DFT results

With r2SCAN, we obtain for Ba5AgIn4 (space group P4/mmm) an atomic volume of 38 Å3/atom.
Calculations on NbNi4P2 (space group P42/mnm, tetragonal) with r2SCAN yield an atomic volume of 12 Å3/atom.
Calculations on Zr3Ni6Zn2 (space group Im-3m) with r2SCAN yield an atomic volume of 14 Å3/atom.
Calculations on Zr12Co6In (space group Im-3, cubic) with r2SCAN yield an atomic volume of 19 Å3/atom.